Simulation summary

crystal & space group & system & functional & result \\
\hline
the reaction CHC(O)CC(CH)O* → CHC(O)CCO* + CH* on Ir(100) & - & - & RPBE//rev-vdW-DF2 & forward activation barrier from the adsorbed reactant 0.84 eV \\
monoclinic HfO2 & P21/c & Tc on Hf's site, charge -2, spin 1/2, about C1 symmetry, nucleus: O with 3 Hf at 2.08 to 2.23 Å and 1 Tc at 2.27 Å, 2.27 Å from the atom with the most spin & PBEsol on HSE06 geometries & ¹⁷O A$_{iso}$ -8.32 MHz; ¹⁷O anisotropic hfi parameter (A∥ − a)/2 -2.71 MHz; ¹⁷O quadrupole coupling constant -1.84 MHz; Voronoi spin population of the atom 0.014 electrons \\